Task: estimate the r²SCAN+rVV10 result for rhombohedral SnPu3K3S8 (space group R-3m).
Answer: normalized first moment of the occupied Sn 5s projected density of states about EF -7.74 eV, Sn 5p PDOS per atom integrated over occupied states 1.8, S 3p PDOS per atom integrated over occupied states 4.7 and normalized first moment of the occupied S 3p projected density of states about EF -2.96 eV

Task: estimate the r²SCAN+rVV10 result for rhombohedral U3AgK4S8 (space group R-3m).
Answer: normalized first moment of the occupied U 5f projected density of states about EF -0.95 eV, S 3p PDOS per atom integrated over occupied states 4.7 and normalized first moment of the occupied S 3p projected density of states about EF -3.39 eV

Q: What does r²SCAN+rVV10 give for trigonal Ce2BaSe3 (space group P-3m1)?
A: The normalized first moment of the occupied Se 4p projected density of states about EF is -4.17 eV.

Task: estimate the r²SCAN+rVV10 result for orthorhombic La2SiP (space group Cmcm).
Answer: normalized first moment of the occupied P 3p projected density of states about EF -2.31 eV

Q: What does r²SCAN+rVV10 give for tetragonal Sn4SbTe3 (space group I4/mmm)?
A: The normalized first moment of the occupied Sb 5p projected density of states about EF is -2.75 eV, the Te 5s PDOS per atom integrated over occupied states is 1.8, the normalized first moment of the occupied Te 5s projected density of states about EF is -11.54 eV, the Te 5p PDOS per atom integrated over occupied states is 4.3 and the normalized first moment of the occupied Te 5p projected density of states about EF is -3.10 eV.

Q: What does DFT (r2SCAN) give for monoclinic PdY6P2Se3 (space group C2/m)?
A: The normalized first moment of the occupied Se 4p projected density of states about EF is -4.64 eV.

Q: What does r²SCAN+rVV10 give for K2CaInSb2 (space group Ibam)?
A: The normalized first moment of the occupied Sb 5s projected density of states about EF is -9.40 eV, the Sb 5p PDOS per atom integrated over occupied states is 4.3 and the normalized first moment of the occupied Sb 5p projected density of states about EF is -2.39 eV.

Task: estimate the DFT (r2SCAN) result for AgMgSn2Se4 (space group P2/m).
Answer: normalized first moment of the occupied Se 4p projected density of states about EF -3.31 eV

Task: estimate the r²SCAN+rVV10 result for monoclinic In4HgTe3 (space group P2/c).
Answer: normalized first moment of the occupied Te 5s projected density of states about EF -11.52 eV, Te 5p PDOS per atom integrated over occupied states 4.2 and normalized first moment of the occupied Te 5p projected density of states about EF -3.18 eV

Q: What does r²SCAN+rVV10 give for orthorhombic LaSe2S (space group Cmcm)?
A: The normalized first moment of the occupied S 3p projected density of states about EF is -2.54 eV.

Task: estimate the DFT (r2SCAN) result for hexagonal Ni12Ho2As7 (space group P-6).
Answer: normalized first moment of the occupied As 4p projected density of states about EF -5.07 eV

Q: What does r²SCAN+rVV10 give for Bi3Te2Se (space group P-3m1)?
A: The normalized first moment of the occupied Te 5p projected density of states about EF is -2.95 eV, the Se 4p PDOS per atom integrated over occupied states is 4.5 and the normalized first moment of the occupied Se 4p projected density of states about EF is -3.29 eV.